Simulation summary

Formula	Space group	System	Method	Result	experimental value
Gd2O3	Ia-3	-	GGA-PBEsol	unit-cell parameter a 10.72 Å; density 7.816 g cm⁻³; avg. NN distance rNN 2.280 Å	a = 10.813 Å, density = 7.407 g/cm³ (body-centred cubic, 288 K)
La5N4Sb	C2/m	-	PBE+D3	ΔEf -1.24 eV per atom	-
trigonal AuIn2Sb3	P-3m1	-	GGA-PBEsol	bulk modulus K 57 GPa	-
orthorhombic PtTiSi2	Pmn21	+1.5% isotropic strain within the (001) plane	GGA-PBEsol	mean density of states in a window of roughly ±0.2 eV centred on EF 0.451 states/eV per atom	-